With r2SCAN ΔSCF on r2SCAN+rVV10 geometries, we obtain for a surface Ir atom (bonded to 9 Ir, and to Ni of the adsorbate; level with the adsorbate-free surface's top heavy atom) beside the adsorbed product of the step Ni(CO)4 → Ni(CO)3* + CO* on pristine Ir(111) (surface coverage 0.98 nm⁻²) (remark: its lab check passed, but had no case like this; the product may have lower forms) a core-level Ir 4f7/2 binding energy (from the Fermi level, calibrated to one measured line) of 60.37 eV, a core-level Ir 4f7/2 binding-energy shift (relative to the substrate's own line) of -0.44 eV, an initial-state part of the Ir 4f7/2 shift (relative to the substrate's own line) of -0.44 eV and a final-state (screening) part of the Ir 4f7/2 shift (relative to the substrate's own line) of 0.00 eV.